First-principles data

Na4InBr5, (100) film, about 14 Å thick ({310} on the underlying cubic axes)
functional: r²SCAN
ionisation energy: 4.1 eV

CrB-type yttrium monosilicide, (0 0 1) surface plane, film 17.1 angstroms in thickness
functional: r²SCAN+D3(BJ)-ATM
near-Fermi-level density of states (DOS, window half-width ≈ 0.2 eV): 0.523 states/eV per atom

AuAl₈ [I4/mmm, No. 139], (1 1 0) surface plane, film 12.0 angstroms in thickness
functional: LDA
remark: doubtful
near-Fermi-level density of states (DOS, window half-width ≈ 0.2 eV): 0.380 states/eV per atom

HgZn₂O₃ [Fdd2, No. 43], cadmium dopant on a zinc site (CdZn) (site 1 of 3), substituted fraction x = 1/8
functional: HSE
remark: doubtful: it includes the strain energy of another functional's geometry
energy of substitution: 1.0 eV

Pd2Ni3GeSi3 [Amm2], (010) surface, 10.7 Å film
functional: vdW-DF3-opt2
near-Fermi-level density of states (DOS, window half-width ≈ 0.2 eV): 0.405 states/eV per atom

Sr₃CaAu₂P₂ [Cm, No. 8]
functional: GGA-PBEsol
remark: doubtful: it relaxed to a cell whose proportions differ from the given one's by over 8%
atomic volume: 29 Å³ per atom

Sc₂CrH₆ [Fm-3m, No. 225], (1 1 1) surface plane, film 7.5 angstroms in thickness
functional: HSE
height difference between the highest and lowest nuclei in the film: 5.733 angstrom
minimum distance between any two atoms: 1.683 angstrom

Ca₂GeP₂ [Cmc2₁, No. 36], neutral lithium interstitial defect (Liᵢ), 30-atom simulation cell, with respect to the elemental phases
functional: LDA
remark: doubtful: it includes the strain energy of another functional's geometry
formation energy E_f: -0.2 eV

Ag₂SiSTe₂ [Cmc2₁, No. 36]
functional: r²SCAN+D3(BJ)
computed band gap Eg: 0.9 eV

Ti₂Pt₃ [Cmcm, No. 63], (0 0 1) surface plane, film 9.2 angstroms in thickness
functional: r²SCAN+SOC
near-Fermi-level density of states (DOS, window half-width ≈ 0.2 eV): 0.635 states/eV per atom

magnesium metavanadate (MgV₂O₆) [C2/m, No. 12], selenium dopant on a vanadium site (Se_{V}), substituted fraction x = 1/6
functional: DD-r²SCANH
remark: doubtful
computed largest eigenvalue gap in the neighborhood of the Fermi level: 2.603 eV

Fe₃Co₄NiB₄ [Cmm2, No. 35], silver dopant on an iron site (AgFe) (next to 4 B, 8 Co, 1 Fe and 2 Ni), substituted fraction x = 1/9
functional: v2-sregTM
near-Fermi-level density of states (DOS, window half-width ≈ 0.4 eV): 0.706 states/eV per atom
spin polarization around the Fermi energy: -43.64 %
net spin magnetic moment per cell: 32.11 μB
largest on-site spin moment: 2.395 μB

BaHgSnS₄ [Ama2, No. 40], neutral mercury vacancy defect (VHg), 28-atom simulation cell, with respect to the elemental phases
functional: r²SCAN+D3(BJ)-ATM
formation energy E_f: 3.2 eV

SrSnH₆ [R-3, No. 148]
functional: r²SCAN-L
50th-percentile optical transition energy: 6.018 eV

HfCuAl₂ [P4/mmm, No. 123], vanadium dopant on a hafnium site, substituted fraction x = 1/8
functional: r²SCAN
a-axis length: 3.990 angstrom
c-axis length: 3.904 angstrom
average bond length at the dopant site (12 nearest neighbors): 2.739 angstrom
relative change in volume per atom: -1.868 %

YSc₂Pd₄Zn [R-3m, No. 166], (11-20) surface plane, film 11.4 angstroms in thickness
functional: r²SCAN
surface energy per unit area: 1.2 J/m²